Simulation summary

[r2SCAN0] InAlO3 (R3m), -3.6% biaxial strain in the (11-20) plane: theoretical direct gap Eg,dir = 5.533 eV
[DD-RSH-CAM] orthorhombic MgCdZn4O6 (Pmm2, #25): theoretical direct gap Eg,dir = 3.447 eV
[rVV10] monoclinic BiSbSTeSe (Cm, #8), (100)-plane biaxial strain: -1%: theoretical direct gap Eg,dir = 0.253 eV
[DFT-r2SCAN] Na2Ga2OSe3 (C2), +0.5% uniaxial strain along [010]: theoretical direct gap Eg,dir = 2.527 eV